Computed values

BaMgCuAs2 (I-4m2) by r2SCAN → reflectance (450 nm) 31 %, reflectance (550 nm) 29 %, reflectance (633 nm) 29 %, reflectance (650 nm) 27 %
Hf3NiAl3Ge2 (P-62m) by r2SCAN → reflectance (450 nm) 48 %, reflectance (550 nm) 51 %, reflectance (633 nm) 54 %, reflectance (650 nm) 54 %
Y3Co2Ni (P4/mmm) by r2SCAN → reflectance (450 nm) 46 %, reflectance (550 nm) 47 %, reflectance (633 nm) 49 %, reflectance (650 nm) 48 %
Ni3Cu2Al2 (C2/m) by r2SCAN → reflectance (450 nm) 51 %, reflectance (550 nm) 59 %, reflectance (633 nm) 64 %, reflectance (650 nm) 65 %
CaScAg4 (Cmmm) by r2SCAN → reflectance (450 nm) 44 %, reflectance (550 nm) 52 %, reflectance (633 nm) 53 %, reflectance (650 nm) 52 %
ordered Ba0.2Sr0.8Mg (P4/mmm) by r2SCAN → reflectance (450 nm) 58 %, reflectance (550 nm) 60 %, reflectance (633 nm) 53 %, reflectance (650 nm) 52 %
Sr3Ni4In4 (I-43m) by r2SCAN → reflectance (450 nm) 46 %, reflectance (550 nm) 54 %, reflectance (633 nm) 54 %, reflectance (650 nm) 54 %
W3Ni2N (P4132) by r2SCAN → reflectance (450 nm) 56 %, reflectance (550 nm) 59 %, reflectance (633 nm) 58 %, reflectance (650 nm) 58 %
AgMo6Te6 (C2/m) by r2SCAN+rVV10 → reflectance (450 nm) 48 %, reflectance (550 nm) 42 %, reflectance (633 nm) 44 %, reflectance (650 nm) 43 %
YSc2Ag (Pnma) by r2SCAN → reflectance (450 nm) 50 %, reflectance (550 nm) 56 %, reflectance (633 nm) 57 %, reflectance (650 nm) 56 %
Rb3Ag2CaCl9 (P-3m1) by r2SCAN+rVV10 → reflectance (450 nm) 1 %, reflectance (550 nm) 10 %, reflectance (633 nm) 8 %, reflectance (650 nm) 11 %
Au2BiSb2 (R-3m) by r2SCAN+rVV10 → reflectance (450 nm) 61 %, reflectance (550 nm) 58 %, reflectance (633 nm) 63 %, reflectance (650 nm) 63 %
CoPt (C2/m) by r2SCAN → reflectance (450 nm) 61 %, reflectance (550 nm) 66 %, reflectance (633 nm) 68 %, reflectance (650 nm) 68 %
CaYGa2Al2 (P-3m1) by r2SCAN → reflectance (450 nm) 38 %, reflectance (550 nm) 49 %, reflectance (633 nm) 45 %, reflectance (650 nm) 44 %
Sc2GaAlC (P4/mmm) by r2SCAN → reflectance (450 nm) 49 %, reflectance (550 nm) 50 %, reflectance (633 nm) 54 %, reflectance (650 nm) 54 %
Cu6Zn2Sn (C2/m) by r2SCAN → reflectance (450 nm) 63 %, reflectance (550 nm) 69 %, reflectance (633 nm) 74 %, reflectance (650 nm) 75 %